First-principles data

delafossite CuScO2 [R-3m], Co on Sc's site by r²SCAN with HSE06 band edges => transition level above valence band (0/-1) 1.19 eV, transition level below conduction band (0/-1) 2.41 eV, transition level above valence band (-1/-2) 3.28 eV, transition level below conduction band (-1/-2) 0.32 eV
gallium orthovanadate [Cmcm], Va_O, site 8f at 0 0.24 0.03 by r²SCAN with HSE06 band edges (remark: further charges may be stable) => transition level above valence band (+1/0) 3.41 eV, transition level below conduction band (+1/0) 1.35 eV, transition level above valence band (0/-1) 3.74 eV, transition level below conduction band (0/-1) 1.02 eV
2H-gallium(III) antimonide, Sn_Ga by DD-RSH-CAM => transition level above valence band (+1/0) 0.76 eV, transition level below conduction band (+1/0) 0.00 eV
ZnSiAsP [I212121], Va_Si by r²SCAN with HSE06 band edges (remark: further charges may be stable) => transition level above valence band (+2/+1) 0.33 eV, transition level below conduction band (+2/+1) 1.49 eV, transition level above valence band (+1/0) 0.57 eV, transition level below conduction band (+1/0) 1.25 eV, transition level above valence band (0/-2) 1.41 eV, transition level below conduction band (0/-2) 0.41 eV
half-Heusler ScAuSn [F-43m], In on Sn's site by r²SCAN with HSE06 band edges (remark: Its formation energy is below zero at every Fermi level, so either the crystal takes up this defect in bulk, or a competing phase that would limit it isn't listed) => transition level above valence band (0/-1) 0.03 eV, transition level below conduction band (0/-1) 0.28 eV
stannite Cu2ZnSiTe4 [I-42m], P on Si's site by HSE06 hybrid DFT => transition level above valence band (+1/0) 0.46 eV, transition level below conduction band (+1/0) 0.68 eV, transition level above valence band (0/-1) 0.86 eV, transition level below conduction band (0/-1) 0.28 eV
Mg2ZnS3 [Cc], interstitial H by HSE06 hybrid DFT => transition level above valence band (+1/-1) 2.37 eV, transition level below conduction band (+1/-1) 1.73 eV
ZnSnSbAs [Cc], Sn on Zn's site by r²SCAN+rVV10 with HSE06 band edges (remark: further charges may be stable) => transition level above valence band (+2/+1) 0.50 eV, transition level below conduction band (+2/+1) 0.01 eV, transition level above valence band (+1/0) 0.51 eV, transition level below conduction band (+1/0) 0.00 eV
LiNbO3-type zinc metagermanate [R3c], Va_O by HSE06 hybrid DFT (remark: further charges may be stable) => transition level above valence band (+2/0) 2.75 eV, transition level below conduction band (+2/0) 0.93 eV
BaAuSF [Cmme], N on S's site by r²SCAN with HSE06 band edges => transition level above valence band (0/-1) 1.27 eV, transition level below conduction band (0/-1) 1.08 eV
Zn4P6ON12 [I-43m], O_i by HSE06 hybrid DFT (remark: further charges may be stable) => transition level above valence band (0/-2) 3.14 eV, transition level below conduction band (0/-2) 1.49 eV
hexagonal barium aluminum oxide [P63], Mg_Al, site 2b at 1/3 2/3 0.8 by HSE06 hybrid DFT (remark: further charges may be stable) => transition level above valence band (+1/-1) 0.93 eV, transition level below conduction band (+1/-1) 4.88 eV